DFT results

When Ba2CuCr2F14 [C2/c] is calculated with r2SCAN+U (remark: the magnetic order is undecided), the maximum local magnetic moment is 1.69 μ_B, the saturation magnetization is 0.13 T and the magnetic energy difference ΔE = E_other − E_FM (lowest-energy other order) is -28 meV per magnetic atom.